Computed values

[WC] Cs2SiF6 (space group Fm-3m), neutral F vacancy, 36-atom cell: total magnetic moment per cell = 1 Bohr magnetons, largest on-site spin moment = 0.526 Bohr magnetons
[PBE] ordered Ga0.5Al0.5P (space group R3m), Sn_P center (next to 3 Al and 1 Ga), +4.5% biaxial strain in the (0001) plane (cubic {111}), 1 in 14 substituted: total magnetic moment per cell = 0.926 Bohr magnetons, largest on-site spin moment = 0.114 Bohr magnetons
[PBEsol] InGaAlSb3 (space group Cm), neutral Sb vacancy (next to 1 Al, 1 Ga and 2 In), 36-atom cell (remark: doubtful): total magnetic moment per cell = 0.228 Bohr magnetons, largest on-site spin moment = 0.018 Bohr magnetons
[PBE] Ge5Si7 (space group P3m1), P substituting for Si (site 6 of 7), 1 in 21 (remark: doubtful): total magnetic moment per cell = 0.312 Bohr magnetons, largest on-site spin moment = 0.009 Bohr magnetons